Calculated properties

KVBr6 [I-4] by r2SCAN+rVV10 → mass density 3.82 g/cm³, decomposition energy (negative if stable) 69 meV per atom, cohesive energy 2.87 eV per atom
lithium tungstate [P2_1/c, #14] by DFT-r2SCAN → mass density 5.96 g/cm³, decomposition energy (negative if stable) 51 meV per atom, cohesive energy 5.58 eV per atom
rock-salt SnS [Fm-3m] by DFT-HSE06 → heat of formation -0.34 eV per atom; vs lab value: SnS (Pnma): formation enthalpy = -100 kJ/mol, or -0.5182 eV/atom (298 K)
BeCN2 [R3m, #160] by DFT-r2SCAN (remark: without LO-TO splitting) → highest phonon wavenumber at q = 0 (without LO–TO splitting) 1551 cm^-1
GaAlSe3 [Cmc2_1, #36] by DFT-r2SCAN → mass density 4.66 g/cm³, decomposition energy (negative if stable) 22 meV per atom, cohesive energy 3.64 eV per atom
Ca2NbN3 [P-1, #2] by DFT-r2SCAN → largest principal effective mass of holes 1.39 m_e, vertical energy spacing from the valence band edge to the next band below 0.01 eV, minimum interband spacing to the next-higher band over near-edge electron states 0.80 eV, minimum VB1–VB2 splitting over states near the VBM 0.00 eV
CsGaO2 [I-42d, #122] by DFT-r2SCAN → volume 17.9 Å^3/atom
KCuH3 [I4/mmm, #139] by r2SCAN with independent particles and HSE06's gap → photovoltaic efficiency limit for an absorber thickness of 50 nm 27.6 %
BaSrTh2N4 [R-3m, #166] by DFT-r2SCAN → electronic part of the relative permittivity (εel) 7.67
BaLaO(BO3) [P-6m2, #187] by DFT-r2SCAN → modulus of rigidity 37 GPa, elastic modulus (E) 98 GPa
SrBeAsH [P3m1], temperature: 600, doping: 20 by DFT-r2SCAN → ratio of best-axis to polycrystalline power factor (n-type) 1.17
Y2AlNbO7 [Cm, #8] by DFT-r2SCAN → mass density 4.23 g/cm³, decomposition energy (negative if stable) 94 meV per atom, cohesive energy 6.92 eV per atom
cubic barium yttrium tantalate by r2SCAN, of the electrons alone, at long wavelengths → optical birefringence 0.000, real part of the refractive index 2.070
TlBi [Fm-3m, #225] by DFT-r2SCAN → volume 32.4 Å^3/atom
cadmium silicon phosphide [I-42d, #122] by r2SCAN+rVV10 → static relative permittivity 12.0
chalcopyrite-type zinc tin phosphide by DFT-HSE06 → calculated direct band gap 1.68 eV; vs lab value: band gap = 1.45 eV (chalcopyrite)